Computed values

monoclinic Hf3Tl2O7 [P21/m] by HSE06 => computed band gap 3.48 eV
CdPdF4 [I4/mcm] by HSE06 => computed band gap 3.37 eV